Computed values

Task: estimate the r²SCAN result for Co incorporated on the Li sublattice in LiIO3 (P3) (site fraction 1/6).
Answer: ΔE_sub 3.73 eV

Task: estimate the HSE06 result for Ga incorporated on the Al sublattice in Pd3Al intermetallic (P4/mbm) (site fraction 1/8) (remark: doubtful: it includes the strain energy of another functional's geometry).
Answer: ΔE_sub 0.60 eV

Q: What does HSE06 give for Sn incorporated on the In sublattice in ordered In0.5Al1.5BP3 (P1) (site fraction 1/4)?
A: The ΔE_sub is 1.29 eV.

Q: What does PBEsol give for Ge substituting for Ga (next to 4 Sb) in In2Ga2PSb3 (Amm2) (1 in 8)?
A: The ΔE_sub is 0.66 eV.